First-principles data

The (110) surface of Cs2KIrH6 in Fm-3m (12.4 Å film) was studied in SCAN (remark: doubtful: it includes the strain energy of another functional's geometry), where its surface energy equals 0.36 J/m2.
Within HSE06, carbon substituting for nitrogen in RuN2 (ruthenium nitride) in No. 58 (12.5% C doping) is found to have a density of electronic states g(E) within roughly 0.4 eV on either side of the Fermi level of 0.205 states/eV per atom.
Se substituting for Cl in Sn2F3Cl in P213 (1 in 4) was studied in PBEsol (remark: doubtful), where its total spin moment per cell equals 0.253 μ_B and its maximum local spin moment equals 0.110 μ_B.
Within PET-OMat-S+D3(BJ) (machine-learned potential), cadmium substituting for gallium (next to 4 Sb) in Ga7P2As2Sb3 in No. 1 (1 of 14 replaced) is found to have an energy of substitution of 0.77 eV.